First-principles data

Q: What does r²SCAN+rVV10 give for a freestanding sheet of WMoSe$_{2}$Te$_{2}$ (Pmn2$_{1}$) (2-layer-thick film) (remark: doubtful)?
A: The work function φ is 4.54 eV.

Task: estimate the r2SCAN result for a Sb$_{\mathrm{Bi}}$ center in rhombohedral Bi (R$\bar{3}$m) (doped with 12.5% antimony) (remark: doubtful: differences from other cells or methods may come from unequal k-meshes, smearings or other settings).
Answer: c 12.38 Å

Q: What does SevenNet-0 (machine-learned potential) give for face-centered cubic Cu (111) (10.5-Å-thick slab)?
A: The surface energy γ is 1.30 J m⁻².
In experiments on Cu (Fm-3m), the mean surface energy is 1.65 J/m² (solid-vapor).

Q: What does SevenNet-0 (machine-learned potential) give for NbVC (010) (P2$_{1}$/m) (7.5-Å-thick slab)?
A: The surface energy γ is 2.69 J m⁻².